At the scalar-relativistic Hartree-Fock level, a free pair of neutral silicon and ruthenium atoms (lowest electronic state found, relative to the separated-atom limit) (remark: not checked against measurements) shows an E_int at R = 0.5 Å of 1162.1 eV, an E_int at R = 0.6 Å of 664.5 eV, an E_int at R = 0.7 Å of 405.2 eV, an E_int at R = 0.8 Å of 255.6 eV, an E_int at R = 0.9 Å of 162.3 eV and an E_int at R = 1 Å of 102.3 eV. At the scalar-relativistic CCSD(T) level, a free pair of neutral iridium and bismuth atoms (lowest electronic state found, relative to the separated-atom limit) (remark: not checked against measurements; lacks spin-orbit coupling, which matters here) shows an E_int at R = 2 Å of 0.293 eV, an E_int at R = 2.2 Å of -2.299 eV and an E_int at R = 2.4 Å of -2.768 eV. According to scalar-relativistic CCSD(T), an isolated pair of neutral Br and Ag atoms (lowest electronic state found, relative to the separate atoms) (remark: not checked against measurements) has an E_int at R = 1.6 Å of 9.807 eV, an E_int at R = 1.8 Å of 1.940 eV, an E_int at R = 2 Å of -1.370 eV and an E_int at R = 2.2 Å of -2.591 eV. At the scalar-relativistic Hartree-Fock level, a free pair of neutral magnesium and mercury atoms (lowest electronic state found, relative to the separated-atom limit) (remark: not checked against measurements) shows an E_int at R = 0.25 Å of 9088.9 eV, an E_int at R = 0.3 Å of 5833.9 eV, an E_int at R = 0.35 Å of 3938.0 eV, an E_int at R = 0.4 Å of 2758.0 eV, an E_int at R = 0.45 Å of 1976.0 eV and an E_int at R = 0.5 Å of 1439.7 eV. At the scalar-relativistic MP2 level, an isolated pair of neutral Ga and Kr atoms (lowest electronic state found, relative to the separate atoms) (remark: not checked against measurements) shows an E_int at R = 1.4 Å of 27.18 eV, an E_int at R = 1.5 Å of 18.80 eV, an E_int at R = 1.6 Å of 13.11 eV, an E_int at R = 1.8 Å of 6.543 eV, an E_int at R = 2 Å of 3.368 eV and an E_int at R = 2.2 Å of 1.756 eV. At the scalar-relativistic r2SCAN level, a free pair of neutral zinc and platinum atoms (lowest electronic state found, relative to the separated-atom limit) (remark: not checked against measurements) shows an E_int at R = 0.8 Å of 466.3 eV and an E_int at R = 0.9 Å of 281.9 eV. According to scalar-relativistic Hartree-Fock, a free pair of neutral chromium and cesium atoms (lowest electronic state found, relative to the separated-atom limit) (remark: not checked against measurements) has an E_int at R = 2.2 Å of 3.510 eV, an E_int at R = 2.4 Å of 2.182 eV, an E_int at R = 2.6 Å of 1.412 eV, an E_int at R = 2.8 Å of 0.920 eV and an E_int at R = 3 Å of 0.585 eV. At the scalar-relativistic r2SCAN level, a free pair of neutral hydrogen and rubidium atoms (lowest electronic state found, relative to the separated-atom limit) (remark: not checked against measurements) shows an E_int at R = 2 Å of -1.471 eV. According to scalar-relativistic Hartree-Fock, a free pair of neutral neon and cesium atoms (lowest electronic state found, relative to the separated-atom limit) (remark: not checked against measurements) has an E_int at R = 0.6 Å of 628.9 eV, an E_int at R = 0.7 Å of 394.7 eV, an E_int at R = 0.8 Å of 246.8 eV, an E_int at R = 0.9 Å of 153.3 eV, an E_int at R = 1 Å of 97.36 eV and an E_int at R = 1.1 Å of 64.02 eV. According to scalar-relativistic r2SCAN, a free pair of neutral neon and tungsten atoms (lowest electronic state found, relative to the separated-atom limit) (remark: not checked against measurements; lacks spin-orbit coupling, which matters here) has an E_int at R = 0.8 Å of 195.8 eV, an E_int at R = 0.9 Å of 121.4 eV, an E_int at R = 1 Å of 77.76 eV, an E_int at R = 1.1 Å of 50.71 eV, an E_int at R = 1.2 Å of 33.62 eV and an E_int at R = 1.3 Å of 21.81 eV. At the scalar-relativistic ωB97M-V level, a free pair of neutral technetium and lutetium atoms (lowest electronic state found, relative to the separated-atom limit) (remark: not checked against measurements) shows an E_int at R = 0.35 Å of 10210.9 eV, an E_int at R = 0.4 Å of 6984.2 eV, an E_int at R = 0.45 Å of 4889.2 eV, an E_int at R = 0.5 Å of 3431.3 eV, an E_int at R = 0.6 Å of 1790.9 eV and an E_int at R = 0.7 Å of 1010.3 eV. At the scalar-relativistic PBE0 level, an isolated pair of neutral B and Cl atoms (lowest electronic state found, relative to the separate atoms) (remark: not checked against measurements) shows an E_int at R = 1.3 Å of -1.038 eV and an E_int at R = 1.4 Å of -3.330 eV. According to scalar-relativistic ωB97M-V, a free pair of neutral neon and antimony atoms (lowest electronic state found, relative to the separated-atom limit) (remark: not checked against measurements) has an E_int at R = 3 Å of 0.107 eV and an E_int at R = 3.25 Å of 0.042 eV. At the scalar-relativistic LDA level, an isolated pair of neutral Ca and Hg atoms (lowest electronic state found, relative to the separate atoms) (remark: not checked against measurements) shows an E_int at R = 0.7 Å of 711.8 eV, an E_int at R = 0.8 Å of 424.1 eV, an E_int at R = 0.9 Å of 262.3 eV, an E_int at R = 1 Å of 167.8 eV, an E_int at R = 1.1 Å of 109.9 eV and an E_int at R = 1.2 Å of 73.17 eV. At the scalar-relativistic Hartree-Fock level, a free pair of neutral lithium and hafnium atoms (lowest electronic state found, relative to the separated-atom limit) (remark: not checked against measurements; lacks spin-orbit coupling, which matters here) shows an E_int at R = 0.7 Å of 124.8 eV, an E_int at R = 0.8 Å of 79.78 eV, an E_int at R = 0.9 Å of 52.06 eV, an E_int at R = 1 Å of 34.30 eV, an E_int at R = 1.1 Å of 22.88 eV and an E_int at R = 1.2 Å of 15.57 eV. According to scalar-relativistic Hartree-Fock, a free pair of neutral nickel and cadmium atoms (lowest electronic state found, relative to the separated-atom limit) (remark: not checked against measurements) has an E_int at R = 1.3 Å of 43.99 eV, an E_int at R = 1.4 Å of 29.34 eV, an E_int at R = 1.5 Å of 19.93 eV, an E_int at R = 1.6 Å of 13.82 eV, an E_int at R = 1.8 Å of 6.988 eV and an E_int at R = 2 Å of 3.897 eV.